DFT results

At the r²SCAN+rVV10 level, a free-standing (01-11) film of 6 cation layers cut from hexagonal (P-3m1) La2O3 (indexed on a 3.9 × 3.9 × 6.1 Å cell, 2×1 cell, with 8 H2O taken up on each face per 55 Å² cell) (remark: not checked against measurements) shows an effective coordination number (ECoN) of cation layer 1, counted from the surface (average of the two surfaces) of 7.0, an effective coordination number (ECoN) of cation layer 2, counted from the surface (average of the two surfaces) of 6.1 and an effective coordination number (ECoN) of cation layer 3, counted from the surface (average of the two surfaces) of 6.0.
According to r²SCAN+rVV10, a free-standing (211) film of 5 cation layers cut from antipolar orthorhombic (Pbca) Hf0.5Zr0.5O2 (indexed on a 10.0 × 5.2 × 5.1 Å cell, Hf and Zr in alternate planes, with 4 × (O replaced by NH) on each face per 90 Å² cell) (remark: not checked against measurements; sensitive to the arrangement of H) has an effective coordination number in cation layer 1, counted from the surface with the higher vacuum level of 5.8, an effective coordination number in cation layer 2, counted from the surface with the higher vacuum level of 6.9, an effective coordination number in cation layer 3, counted from the surface with the higher vacuum level of 6.8, an effective coordination number in cation layer 4, counted from the surface with the higher vacuum level of 6.9 and an effective coordination number in cation layer 5, counted from the surface with the higher vacuum level of 5.7.
At the r²SCAN+rVV10 level, a free-standing (001) film of 6 cation layers cut from α-PbO2-type (Pbcn) SnO2 (indexed on a 4.7 × 5.7 × 5.2 Å cell, 2×1 cell, with 3 HF taken up on each face per 54 Å² cell) (remark: not checked against measurements) shows an effective coordination number (ECoN) of cation layer 1, counted from the surface (average of the two surfaces) of 5.6, an effective coordination number (ECoN) of cation layer 2, counted from the surface (average of the two surfaces) of 6.0 and an effective coordination number (ECoN) of cation layer 3, counted from the surface (average of the two surfaces) of 6.0.
At the r²SCAN+rVV10 level, a free-standing (010) film of 12 cation layers cut from β (C2/m) Ga2O3 (indexed on a 12.2 × 3.0 × 5.8 Å cell, bare) (remark: not checked against measurements) shows an effective coordination number (ECoN) of cation layer 1, counted from the surface (average of the two surfaces) of 4.3, an effective coordination number (ECoN) of cation layer 2, counted from the surface (average of the two surfaces) of 4.5, an effective coordination number (ECoN) of cation layer 3, counted from the surface (average of the two surfaces) of 4.8, an effective coordination number (ECoN) of cation layer 4, counted from the surface (average of the two surfaces) of 4.9, an effective coordination number (ECoN) of cation layer 5, counted from the surface (average of the two surfaces) of 4.9 and an effective coordination number (ECoN) of cation layer 6, counted from the surface (average of the two surfaces) of 4.9.
At the r²SCAN+rVV10 level, a Pbcn HfO₂ (011) slab in vacuum (3 cation layers) (orientation given in the axes of a 4.9 × 5.7 × 5.2 Å cell, both faces clean) (remark: not checked against measurements; it may have no barrier to the lower form; only metastable) shows an effective coordination number in cation layer 1, counted from the surface with the higher vacuum level of 4.3, an effective coordination number in cation layer 2, counted from the surface with the higher vacuum level of 5.3 and an effective coordination number in cation layer 3, counted from the surface with the higher vacuum level of 4.3.
At the r²SCAN+rVV10 level, a t-ZrO₂ (001) slab in vacuum (P42/nmc, 4 cation layers) (hkl in the 3.6 × 3.6 × 5.2 Å cell setting, 2 H₂O/26 Å² adsorbed on each face) (remark: not checked against measurements; it may have no barrier to the lower form; only metastable) shows an effective coordination number (ECoN) of cation layer 1, counted from the surface (average of the two surfaces) of 6.4.
According to r²SCAN+rVV10, a (0001)-cut slab of B4 (wurtzite, P63mc) GaN with 6 cationic layers and vacuum on both sides (2×2 periodicity, ion pairs adsorbed at 4 per 35 Å², NH₂⁻ on the positive side and H⁺ on the negative side) (remark: not checked against measurements) has an effective coordination number (ECoN) of cation layer 1 from the positive polar face of 4.0, an effective coordination number (ECoN) of cation layer 2 from the positive polar face of 4.0, an effective coordination number (ECoN) of cation layer 3 from the positive polar face of 4.0, an effective coordination number (ECoN) of cation layer 4 from the positive polar face of 4.0, an effective coordination number (ECoN) of cation layer 5 from the positive polar face of 4.0 and an effective coordination number (ECoN) of cation layer 6 from the positive polar face of 4.0.